Simulation summary

Task: estimate the r²SCAN+rVV10 result for an M-phase (P21/c) ZrO2 (011) film with 8 layers of metal ions and vacuum on both sides (peroxo groups on both surfaces from 3 additional O per 38 Å² on each) (remark: not checked against measurements).
Answer: mean bond length in cation plane 1 from each surface, averaged over both sides 2.157 angstrom, mean bond length in cation plane 2 from each surface, averaged over both sides 2.156 angstrom, mean bond length in cation plane 3 from each surface, averaged over both sides 2.150 angstrom and mean bond length in cation plane 4 from each surface, averaged over both sides 2.140 angstrom